Calculated properties

With r2SCAN with HSE06 band edges, we obtain for arsenic incorporated on the silicon sublattice in 4H-CSi (space group P6_3mc) (on the 2a site with 4 C neighbours at a mean 1.88 Å, in the growth that favours it most, with chemical potentials relative to the elements of 0 eV for As and -0.59 eV for Si) (remark: not checked against measurements) a formation energy (charge +1, Fermi level at VBM) of 0.15 eV and a defect formation energy at mid-gap of 1.72 eV. With r2SCAN with HSE06 band edges + a hydrogenic model with r2SCAN's band mass, we obtain for antimony incorporated on the indium sublattice in bixbyite In2O3 (on the 8a site with 6 O neighbours at a mean 2.18 Å, in the growth that favours it most, with chemical potentials relative to the elements of -0.22 eV for Sb and -1.34 eV for In) (remark: not checked against measurements) a formation energy (charge +1, Fermi level at VBM) of -2.55 eV and a formation energy (charge 0, Fermi level at VBM) of 0.03 eV.